Simulation summary

rutile SnO2 (P42/mnm), -0.75% biaxial strain in the (100) plane / rigid-ion Morse (force field) / lowest optical phonon at the zone centre (negative if imaginary) 169.0 cm⁻¹
hexagonal Sc₂AsTe (P6₃/mmc) / HISS / density of states within about 0.2 eV of the Fermi level 0.428 states/eV per atom
tetragonal SnMg₂SiAs₄ (I4̄) / DFT (LDA) / formation energy -0.29 eV per atom
orthorhombic RuV₅ (Cmmm) / DFT (r2SCAN) / density of states within about 0.2 eV of the Fermi level 0.969 states/eV per atom
RhPdO2 (R-3m), -1% uniaxial strain along [11-20] / rev-vdW-DF2 / density of states within about 0.2 eV of the Fermi level 0.172 states/eV per atom / mean Fermi velocity 5.132 10⁵ m/s
tetragonal ZnFr₂H₄ (I4/mmm) / r2SCAN+SOC / hole mass (harmonic mean over directions) 1.189 m_e
orthorhombic zinc aluminate (Cmcm) / DFT (PBEsol) / calculated band gap 3.50 eV
BaCu3O4 (Cmmm), +3% biaxial strain in the (010) plane / DFT (PBEsol) / density of states within about 0.2 eV of the Fermi level 0.342 states/eV per atom / spin polarisation near the Fermi level -0.23 % / largest spin moment on one atom 0.189 μB / energy relative to the unstrained cell 11.94 meV/atom / mean in-plane stress, positive in tension 4.146 GPa
monoclinic SnIn₂BeAs₂P₂ (C2) / PET-OMat-S (machine-learned potential) / lowest optical phonon at the zone centre (negative if imaginary) 68.86 cm⁻¹
cubic AuCaBaP (F4̄3m) / hybrid DFT (HSE06) / calculated smallest direct gap 1.330 eV
InSeS (P21/c) / PET-MAD-S 1.6 (machine-learned potential) / shear modulus (Hill average) 17.48 GPa / Young's modulus (Hill average) 44.62 GPa / Poisson's ratio (Hill average) 0.276 / longitudinal speed of sound in a polycrystal 3.451 km/s / transverse speed of sound in a polycrystal 1.919 km/s / elastic Debye temperature 213.9 K
rhombohedral Ga₃InSb₂As₂ (R3m) / DFT (PBEsol) / formation energy -0.17 eV per atom